1. amorphous In-Ga-Zn oxide (In:Ga:Zn = 3:1:2), Zn atom (bonded to 4 O; 3.92 Å from the defect) at an O vacancy (charge +2; the missing O was bonded to 3 In and 1 Zn; nearest metals Zn at 1.9 Å, In at 2.3 Å, In at 2.4 Å, In at 2.6 Å and In at 3.4 Å): HSE06 on r²SCAN geometries (remark: such values missed their lab check; a learned potential made the glass; includes a lasting rearrangement of the glass) C_Q(⁶⁷Zn) -31.9 MHz
2. an adlayer of N(CH3)3 on Ir(111), 1.03 nm² cell: RPBE//rev-vdW-DF2 integral adsorption energy per adsorbate at 1.0 nm⁻² (negative if bound) -0.16 eV, integral adsorption energy per adsorbate at 1.9 nm⁻² (negative if bound) 0.11 eV, integral adsorption energy per adsorbate at 2.9 nm⁻² (negative if bound) 0.36 eV, integral adsorption energy per adsorbate at 3.9 nm⁻² (negative if bound) 0.75 eV